Calculated properties

Y$_{4}$P$_{2}$Se$_{3}$ (P$\bar{6}$m2)
functional: TPSS
volume: 27.0 Å³ per atom